Computed values

| Compound | Space group | Method | DOS near E_F (about ±0.4 eV) [states/eV per atom] | Electron spin polarization in an energy window around E_F [%] | Maximum spin magnetic moment on a single atom [μ_B] |
|---|---|---|---|---|---|
| Cu4Au3Mn | #51 | PBEsol | 0.390 | -25.39 | 3.794 |